{"formula": "Sc6BiSbPS3", "sg": "C2", "xc": "rev-vdW-DF2", "remark": "doubtful: it includes the strain energy of another functional's geometry", "energy of mixing from Sc6Bi2PS3 and Sc6Sb2PS3 in the C2/m structure [meV/atom]": 0.610}